Computed values

Li2PaSe3 (Immm) | r²SCAN+rVV10 | electron density of states mass: 5.1 m_e | effective density of conduction states at 300 K: 2.9e+20 per cm³ | distance to the next conduction band of its spin: 0.10 eV | hole density of states mass: 28 m_e | effective density of valence states at 300 K: 3.6e+21 per cm³ | distance to the next valence band of its spin: 1.51 eV
NbSn<sub>3</sub>Ti<sub>5</sub> (P6<sub>3</sub>/mcm, #193) | r²SCAN | electrons per atom (filled shells, Sn 5p): 3.1 | band centre from the Fermi level (filled shells, Sn 5p): -3.34 eV
BaCs<sub>2</sub>O<sub>7</sub>P<sub>2</sub> (P2<sub>1</sub>/c, #14) | r²SCAN | energy above hull: 0.0 meV/atom | cohesive energy: 5.21 eV/atom | density: 4.25 g/cm³
Ga<sub>2</sub>Se<sub>4</sub>Sr (I422, #97) | r²SCAN+rVV10 | bulk modulus: 36 GPa